Calculated properties

With HSE06 (partly with r²SCAN force constants) + T-matrix and Boltzmann transport, we obtain for the point defect Se_O in monoclinic Ga2O3 (3-coordinated O site shared by two Ga octahedra, 1×10²⁰ uncharged defects per cm³, orientational average) (remark: the same calculation in r2SCAN missed its lab check) a lattice thermal conductivity at 300 K (with only the defect's mass change) of 15.3 W/(m K) and a lattice thermal conductivity at 300 K (with only the defect's force-constant change) of 14.6 W/(m K).
With HSE06 (partly with r²SCAN force constants) + T-matrix and Boltzmann transport, we obtain for the point defect N_O in α-BeO (neutral spin-1/2 defects at 1×10²⁰ cm⁻³, direction-averaged) (remark: the same calculation in r2SCAN missed its lab check; leaves out scattering by the defect's spin or reorientation) a lattice thermal conductivity at 300 K (with only the defect's mass change) of 377 W/(m K) and a lattice thermal conductivity at 300 K (with only the defect's force-constant change) of 219 W/(m K).
Calculations on the point defect Al_i in 3C-SiC in F-43m (defect charge +3, concentration 1e20 cm⁻³, carrier-phonon scattering not included) with HSE06 (partly with r²SCAN force constants) + T-matrix and Boltzmann transport (remark: the same calculation in r2SCAN missed its lab check on dopants that give free carriers; the defect's scattering is probably a little low; may not be converged in the phonon mesh) yield a lattice thermal conductivity at 300 K (with only the defect's force-constant change, as if it had no mass) of 330 W/(m K).
Calculations on the point defect Na_Al in wurtzite AlN (defects of charge -2 at 1×10²⁰ cm⁻³, no scattering by free electrons or holes, mean over crystal directions) with PBEsol (partly with r²SCAN force constants) + T-matrix and Boltzmann transport (remark: the same calculation in r2SCAN missed its lab check on dopants that give free carriers; the defect's scattering is probably a little low) yield a lattice thermal conductivity at 300 K (with only the defect's force-constant change) of 153 W/(m K).
With PBEsol (partly with r²SCAN force constants) + T-matrix and Boltzmann transport, we obtain for the point defect Ta_B in zinc blende BP (charge state +2, off-center Ta, free-carrier scattering neglected, defect concentration 1×10²⁰ cm⁻³) (remark: the same calculation in r2SCAN missed its lab check on dopants that give free carriers; from a small supercell, whose images affect the defect strongly) a lattice thermal conductivity at 300 K (free paths limited by boundaries to 20 nm) of 22.9 W/(m K), a lattice thermal conductivity at 300 K (free paths limited by boundaries to 100 nm) of 43.9 W/(m K) and a lattice thermal conductivity at 300 K (free paths limited by boundaries to 1000 nm) of 61.8 W/(m K).
Calculations on Er on Ga's site in wurtzite GaN in P63mc (neutral, 1e20 defects/cm³, averaged over directions) with r²SCAN + T-matrix and Boltzmann transport (remark: this method missed its lab check) yield a lattice thermal conductivity at 300 K (with only the defect's mass change) of 123 W/(m K) and a lattice thermal conductivity at 300 K (with only the defect's force-constant change) of 142 W/(m K).
With r²SCAN + T-matrix and Boltzmann transport, we obtain for the point defect Ge_Ga in cubic GaP (charge state +1, free-carrier scattering neglected) (remark: this method missed its lab check on dopants that give free carriers; the defect's scattering is probably a little low) a lattice thermal conductivity at 300 K (1e17 defects/cm³) of 104 W/(m K), a lattice thermal conductivity at 300 K (1e18 defects/cm³) of 104 W/(m K), a lattice thermal conductivity at 300 K (1e19 defects/cm³) of 103 W/(m K), a lattice thermal conductivity at 300 K (1e20 defects/cm³) of 96.0 W/(m K) and a lattice thermal conductivity at 300 K (1e21 defects/cm³) of 66.1 W/(m K).
Calculations on Ce on Mg's site in MgO in Fm-3m (charge +2, no free-carrier scattering, 1e20 defects/cm³) with PBEsol (partly with r²SCAN force constants) + T-matrix and Boltzmann transport (remark: the same calculation in r2SCAN missed its lab check on dopants that give free carriers; the defect's scattering is probably a little low) yield a lattice thermal conductivity at 300 K (with only the defect's force-constant change) of 41.0 W/(m K).
Calculations on interstitial P in cubic BAs in F-43m (charge -1, no free-carrier scattering) with PBEsol (partly with r²SCAN force constants) + T-matrix and Boltzmann transport (remark: the same calculation in r2SCAN missed its lab check on dopants that give free carriers; from a small supercell, whose images affect the defect strongly) yield a lattice thermal conductivity at 300 K (1e17 defects/cm³) of 1220 W/(m K), a lattice thermal conductivity at 300 K (1e18 defects/cm³) of 1000 W/(m K), a lattice thermal conductivity at 300 K (1e19 defects/cm³) of 422 W/(m K), a lattice thermal conductivity at 300 K (1e20 defects/cm³) of 123 W/(m K) and a lattice thermal conductivity at 300 K (1e21 defects/cm³) of 49.0 W/(m K).
Calculations on Au on Al's site in α-Al2O3 in R-3c (charge +2, no free-carrier scattering, 1e20 defects/cm³, averaged over directions) with PBEsol (partly with r²SCAN force constants) + T-matrix and Boltzmann transport (remark: the same calculation in r2SCAN missed its lab check on dopants that give free carriers; the defect's scattering is probably a little low; may not be converged in the phonon mesh) yield a lattice thermal conductivity at 300 K (with only the defect's force-constant change) of 32.5 W/(m K).
Calculations on the point defect Ca_C in cubic diamond (C) (q = -1, 1 unpaired spin, defect density 1e20 cm⁻³, without phonon-carrier scattering) with r²SCAN + T-matrix and Boltzmann transport (remark: this method missed its lab check on dopants that give free carriers; leaves out scattering by the defect's spin or reorientation) yield a lattice thermal conductivity at 300 K (free paths limited by boundaries to 20 nm) of 59.6 W/(m K), a lattice thermal conductivity at 300 K (free paths limited by boundaries to 100 nm) of 151 W/(m K) and a lattice thermal conductivity at 300 K (free paths limited by boundaries to 1000 nm) of 265 W/(m K).
Calculations on the point defect Si_Hf in baddeleyite-type HfO2 (-2 charge state, excluding phonon scattering by free carriers, isotropic average) with r²SCAN + T-matrix and Boltzmann transport (remark: this method missed its lab check on dopants that give free carriers; the defect's scattering is probably a little low; the host's anharmonic force constants fit less well than usual) yield a lattice thermal conductivity at 300 K (1e17 defects/cm³) of 13.0 W/(m K), a lattice thermal conductivity at 300 K (1e18 defects/cm³) of 13.0 W/(m K), a lattice thermal conductivity at 300 K (1e19 defects/cm³) of 12.7 W/(m K), a lattice thermal conductivity at 300 K (1e20 defects/cm³) of 10.6 W/(m K) and a lattice thermal conductivity at 300 K (1e21 defects/cm³) of 5.50 W/(m K).
Calculations on the point defect As_O in wurtzite ZnO (defect charge -1, concentration 1e20 cm⁻³, carrier-phonon scattering not included) with PBEsol (partly with r²SCAN force constants) + T-matrix and Boltzmann transport (remark: the same calculation in r2SCAN missed its lab check on dopants that give free carriers; the defect's scattering is probably a little low) yield a lattice thermal conductivity at 300 K (perpendicular to c) of 25.1 W/(m K) and a lattice thermal conductivity at 300 K (along c) of 29.2 W/(m K).
Calculations on the point defect Sb_Al in zinc blende AlAs (neutral charge state, defect density 1×10²⁰ cm⁻³) with HSE06 (partly with r²SCAN force constants) + T-matrix and Boltzmann transport (remark: the same calculation in r2SCAN missed its lab check; from a small supercell, whose images affect the defect strongly; the force constants are rough) yield a lattice thermal conductivity at 300 K (with only the defect's mass change) of 41.1 W/(m K) and a lattice thermal conductivity at 300 K (with only the defect's force-constant change) of 26.0 W/(m K).
Calculations on the point defect F_N in cubic BN (q = +1, 1 unpaired spin, without phonon-carrier scattering) with HSE06 (partly with r²SCAN force constants) + T-matrix and Boltzmann transport (remark: the same calculation in r2SCAN missed its lab check on dopants that give free carriers; the defect's scattering is probably a little low; leaves out scattering by the defect's spin or reorientation; from a small supercell, whose images affect the defect strongly; rough, as an atom is too loosely held to be harmonic; rough, as its distortion may be an artifact of one k-point) yield a lattice thermal conductivity at 300 K (1e17 defects/cm³) of 902 W/(m K), a lattice thermal conductivity at 300 K (1e18 defects/cm³) of 875 W/(m K), a lattice thermal conductivity at 300 K (1e19 defects/cm³) of 721 W/(m K), a lattice thermal conductivity at 300 K (1e20 defects/cm³) of 321 W/(m K) and a lattice thermal conductivity at 300 K (1e21 defects/cm³) of 62.9 W/(m K).
Calculations on the point defect In_Ga in GaSb-I (electrically neutral) with PBEsol (partly with r²SCAN force constants) + T-matrix and Boltzmann transport (remark: the same calculation in r2SCAN missed its lab check; the host's gap nearly or wholly closes in this functional) yield a lattice thermal conductivity at 300 K (1e17 defects/cm³) of 29.9 W/(m K), a lattice thermal conductivity at 300 K (1e18 defects/cm³) of 29.7 W/(m K), a lattice thermal conductivity at 300 K (1e19 defects/cm³) of 28.1 W/(m K), a lattice thermal conductivity at 300 K (1e20 defects/cm³) of 21.2 W/(m K) and a lattice thermal conductivity at 300 K (1e21 defects/cm³) of 11.9 W/(m K).
Calculations on the point defect P_N in wurtzite InN in P63mc (neutral charge state, defect density 1×10²⁰ cm⁻³) with r²SCAN + T-matrix and Boltzmann transport (remark: this method missed its lab check) yield a lattice thermal conductivity at 300 K (perpendicular to c) of 68.1 W/(m K) and a lattice thermal conductivity at 300 K (along c) of 73.0 W/(m K).
With HSE06 (partly with r²SCAN force constants) + T-matrix and Boltzmann transport, we obtain for the point defect Cu_Al in zinc blende AlP in F-43m (defect charge -2, concentration 1e20 cm⁻³, carrier-phonon scattering not included) (remark: the same calculation in r2SCAN missed its lab check on dopants that give free carriers; the defect's scattering is probably a little low) a lattice thermal conductivity at 300 K (free paths limited by boundaries to 20 nm) of 10.2 W/(m K), a lattice thermal conductivity at 300 K (free paths limited by boundaries to 100 nm) of 19.6 W/(m K) and a lattice thermal conductivity at 300 K (free paths limited by boundaries to 1000 nm) of 32.7 W/(m K).
Calculations on the point defect P_N in beta-Si3N4 in P63/m (neutral phosphorus relaxed away from the 6h nitrogen position, mean over crystal directions) with PBEsol (partly with r²SCAN force constants) + T-matrix and Boltzmann transport (remark: the same calculation in r2SCAN missed its lab check; may not be converged in the phonon mesh; this method makes the pure crystal's conductivity far too high) yield a lattice thermal conductivity at 300 K (1e17 defects/cm³) of 163 W/(m K), a lattice thermal conductivity at 300 K (1e18 defects/cm³) of 160 W/(m K), a lattice thermal conductivity at 300 K (1e19 defects/cm³) of 142 W/(m K), a lattice thermal conductivity at 300 K (1e20 defects/cm³) of 84.1 W/(m K) and a lattice thermal conductivity at 300 K (1e21 defects/cm³) of 34.5 W/(m K).
Calculations on the point defect Si_Ga in ZnInGaO4 in R3m (ordered structure, charge state +1, phonon-carrier scattering neglected, defect concentration 1×10²⁰ cm⁻³, directionally averaged) with r²SCAN + T-matrix and Boltzmann transport (remark: this method missed its lab check on dopants that give free carriers; the defect's scattering is probably a little low; the real, disordered material conducts heat much less well) yield a lattice thermal conductivity at 300 K (with only the defect's force-constant change) of 23.7 W/(m K).
With HSE06 (partly with r²SCAN force constants) + T-matrix and Boltzmann transport, we obtain for the point defect As_In in zinc blende InP (defect charge +2, concentration 1e20 cm⁻³, carrier-phonon scattering not included) (remark: the same calculation in r2SCAN missed its lab check on dopants that give free carriers; the defect's scattering is probably a little low) a lattice thermal conductivity at 300 K (with only the defect's force-constant change) of 39.3 W/(m K).
With HSE06 (partly with r²SCAN force constants) + T-matrix and Boltzmann transport, we obtain for a vacancy on O's site in bixbyite In2O3 in Ia-3 (electrically neutral) (remark: the same calculation in r2SCAN missed its lab check; a lower structure may have been missed; this charge state may not be the stable one) a lattice thermal conductivity at 300 K (1e17 defects/cm³) of 12.7 W/(m K), a lattice thermal conductivity at 300 K (1e18 defects/cm³) of 12.7 W/(m K), a lattice thermal conductivity at 300 K (1e19 defects/cm³) of 12.1 W/(m K), a lattice thermal conductivity at 300 K (1e20 defects/cm³) of 9.56 W/(m K) and a lattice thermal conductivity at 300 K (1e21 defects/cm³) of 5.59 W/(m K).
Calculations on the point defect Mn_Ga in cubic GaAs (charge state -1, 5 unpaired electrons, free-carrier scattering neglected, defect concentration 1 × 10²⁰ cm⁻³) with HSE06 (partly with r²SCAN force constants) + T-matrix and Boltzmann transport (remark: the same calculation in r2SCAN missed its lab check on dopants that give free carriers; the defect's scattering is probably a little low; leaves out scattering by the defect's spin or reorientation) yield a lattice thermal conductivity at 300 K (with only the defect's force-constant change) of 31.8 W/(m K).
Calculations on the point defect B_In in ZB InAs (neutral charge state, defect density 1×10²⁰ cm⁻³) with PBEsol (partly with r²SCAN force constants) + T-matrix and Boltzmann transport (remark: the same calculation in r2SCAN missed its lab check; the host's gap nearly or wholly closes in this functional) yield a lattice thermal conductivity at 300 K (free paths limited by boundaries to 20 nm) of 2.45 W/(m K), a lattice thermal conductivity at 300 K (free paths limited by boundaries to 100 nm) of 4.65 W/(m K) and a lattice thermal conductivity at 300 K (free paths limited by boundaries to 1000 nm) of 8.59 W/(m K).
Calculations on the point defect B_Ge in Ge-I (defect charge -1, concentration 1e20 cm⁻³, carrier-phonon scattering not included) with r²SCAN + T-matrix and Boltzmann transport (remark: this method missed its lab check on dopants that give free carriers) yield a lattice thermal conductivity at 300 K (free paths limited by boundaries to 20 nm) of 7.15 W/(m K), a lattice thermal conductivity at 300 K (free paths limited by boundaries to 100 nm) of 14.7 W/(m K) and a lattice thermal conductivity at 300 K (free paths limited by boundaries to 1000 nm) of 27.2 W/(m K).
Calculations on the point defect In_Sn in rutile SnO2 (defect charge -1, concentration 1e20 cm⁻³, carrier-phonon scattering not included) with HSE06 (partly with r²SCAN force constants) + T-matrix and Boltzmann transport (remark: the same calculation in r2SCAN missed its lab check on dopants that give free carriers; the defect's scattering is probably a little low) yield a lattice thermal conductivity at 300 K (perpendicular to c) of 38.6 W/(m K) and a lattice thermal conductivity at 300 K (along c) of 57.4 W/(m K).